Task: estimate the r2SCAN+rVV10 result for neutral W$_\text{Se}$ (site 4 of 7) in W$_3$MoSSe$_7$ (Pm, monoclinic) (cell size N$_{atoms}$ = 24).
Answer: theoretical widest gap near the Fermi level 0.315 eV and theoretical gap between filled and empty levels 0.000 eV

Q: What does HSE06 give for Pb substituting for Cd in Cu2CdGeTe4 (I-42m) (1 in 5) (remark: doubtful: it includes the strain energy of another functional's geometry)?
A: The substitution energy is 0.95 eV.

Task: estimate the r²SCAN result for the (100) surface plane of LaMnFeSi$_2$ (I-4m2, tetragonal) (5.9 Å slab).
Answer: mean distance to the nearest neighbour 2.506 Å, distance between the film's outermost nuclei 4.142 Å and shortest distance between two atoms 2.333 Å

Q: What does HSE03 give for the (110) surface plane of Rb$_2$PbO$_3$ (Pnma, orthorhombic) (7.9 Å slab) (remark: doubtful: it includes the strain energy of another functional's geometry)?
A: The surface energy is 0.31 J/m².

Task: estimate the PBEsol result for the (100) surface plane of Nb$_2$Al$_3$ (C2/m, monoclinic) (6.9 Å slab).
Answer: surface energy 1.95 J/m²

Q: What does HSE06 give for ScRh$_4$ (I4/m, tetragonal)?
A: The density of states within about 0.2 eV of the Fermi level is 0.669 states/eV per atom.

Task: estimate the HISS result for the (010) surface plane of Mg$_2$AgInSe$_4$ (Cm, monoclinic) (4.3 Å slab).
Answer: electron affinity 3.49 eV

Task: estimate the HSEsol result for the (11-20) surface of ZnSe (R3m) (6.0 Å film) (remark: doubtful: it includes the strain energy of another functional's geometry).
Answer: surface energy 0.43 J/m²
Measurements on ZnSe (F-43m) find a surface energy of 0.6 J/m² ((110) face, fracture energy, fracture experiments).

Q: What does PET-MAD-S 1.6+D3(BJ) (machine-learned potential) give for Zr$_2$Sn$_2$S$_7$Se (Pm, monoclinic)?
A: The volume is 23.4 Å³ per atom.

Q: What does r²SCAN give for a neutral Te vacancy (6-fold site) in Bi2Sb2S3Te3 (C2/m) (30-atom cell, from the pure elements) (remark: doubtful: it includes the strain energy of another functional's geometry)?
A: The formation energy is 1.51 eV.

Task: estimate the BLYP result for Ni$_4$AgAl$_5$ (P4/mmm, tetragonal).
Answer: density of states within about 0.4 eV of the Fermi level 0.348 states/eV per atom

Task: estimate the PBEsol result for a thin (11-20)-oriented layer of YCuP (ca. 8 Å thick, in the ordered crystal's own setting, outermost Cu sites occupied by Ag).
Answer: work function 4.23 eV

Q: What does PBEsol give for neutral In$_\text{i}$ in Sc$_2$RhIn$_8$ (P4/mmm, tetragonal) (33-atom supercell, referenced to the pure elements)?
A: The formation energy is 1.98 eV.

Q: What does PBEsol give for Ge$_\text{Si}$ (next to 2 Fe and 7 Zr) in Zr$_3$Fe$_2$Si$_3$ (Cmcm, orthorhombic) (1/18 substitution)?
A: The density of states within about 0.4 eV of the Fermi level is 0.830 states/eV per atom.

Task: estimate the rVV10 result for a sheet of V2Sn2S5Se3 (Cm) (2 layers).
Answer: magnetic moment 0.09 μB per atom

Q: What does r²SCAN give for BeCu$_2$Cl$_4$ (I-42m, tetragonal)?
A: The lattice constant a is 5.377 Å and the lattice constant c is 9.712 Å.